First-principles data

LAK run on BaSrCd2 (Fm-3m) finished: ΔH_f = -0.35 eV/atom
r2SCAN+rVV10 run on La3 O6 Y1 (P3m1), V_La⁰ (site 1 of 3), supercell of 40 atoms finished: computed max. energy gap near E_F = 3.276 eV, computed occupied-unoccupied gap = 0.374 eV
rev-vdW-DF2 run on ordered Hf₀.₅Zr₀.₅O₂ (C2/m), free-standing 2D crystal, 2L (remark: doubtful) finished: electron band mass = 1.36 m_e
HSE06 run on Hf3 S6 Se2 Sn1, free-standing 2D crystal (remark: doubtful: it includes the strain energy of another functional's geometry) finished: mixing energy relative to isostructural Sn₂SeS₃ and Hf₂SeS₃ sheets = 38.89 meV per atom